Q: What does r2SCAN give for cubic RaTe (radium telluride) (space group Fm$\bar{3}$m)?
A: The atomic volume is 48 Å^3/atom.

Task: estimate the r2SCAN+rVV10 result for ScPd2Sb (space group Fm-3m).
Answer: magnetic moment per atom 0.0 μ_B/atom

Q: What does a fit to the RPA's screening (on r2SCAN's bands) give for trigonal Be$_2$AlF$_7$ (space group P312)?
A: The range-separation parameter μ is 1.48 Å⁻¹.

Q: What does r2SCAN+U with independent particles and HSE06's gap, where absorption reaches 1 per μm give for orthorhombic CrVO$_4$ (chromium orthovanadate) (space group Pmn2$_1$) (gap: HSE06, wavelength: 193, thickness: 500) (remark: by direct transitions alone, 0.27 eV above the indirect gap)?
A: The absorption onset (α = 1 μm⁻¹) is 2.03 eV.

Task: estimate the r2SCAN result for tetragonal LuMgAu$_2$Sn$_2$ (space group P$\bar{4}$m2).
Answer: formation energy -0.7 eV/atom

Task: estimate the r2SCAN, averaged at 300 K, over all directions result for Ca2InGa2GeSi2O12F (space group P21/m).
Answer: average effective mass of holes 16.63 mₑ

Task: estimate the Meep, on r2SCAN result for tetragonal TiZn$_2$Sn (space group P4/mmm).
Answer: contrast for dense lines and spaces on the mask 91.4 % and mask ΔBF between two pitches 14.2 nm

Q: What does r2SCAN, with independent particles give for orthorhombic LaRu$_2$RhB$_2$ (space group Cccm)?
A: The extinction coefficient k of the film at 365 nm is 2.81 and the film refractive index at 365 nm is 3.08.

Task: estimate the r2SCAN result for orthorhombic Cs$_3$AuBr (space group Ama2).
Answer: polarised reflectance contrast ΔR at 633 nm 2 points

Q: What does r2SCAN+rVV10 give for trigonal Sc$_3$Hf$_2$Ti$_2$Ge$_2$N$_{10}$ (space group P$\bar{3}$m1)?
A: The magnetic moment per atom is 0.0 μ_B/atom.

Q: What does Boltzmann equation in PET-MAD, on a structure that the potential relaxed and DFT didn't give for BeAl2GeN4 (space group Pmn21) (temperature: 300)?
A: The relative weight of the Wigner coherence term in κ$_{lat}$ at room temperature (BTE with an ML interatomic potential) is 0.25 %, the relative weight of the four-phonon channel in the scattering of phonons that carry heat, from MLIP-based Boltzmann transport at room temperature is 1.4 %, the cutoff MFP giving half of the total lattice thermal conductivity at room temperature by the BTE with a machine-learned force field is 234.4 nm, the MLIP lattice thermal conductivity in the a direction at room temperature from the phonon BTE is 75.64 W/(m·K), the lattice thermal conductivity along the b axis at room temperature from the Boltzmann transport equation with a machine-learning potential is 73.81 W/(m·K) and the c-axis lattice thermal conductivity at room temperature from the Boltzmann transport equation with a machine-learned potential is 64.61 W/(m·K).

Q: What does r2SCAN+rVV10 give for KMg2BiSe (space group P21/m)?
A: The formation energy is -0.9 eV/atom.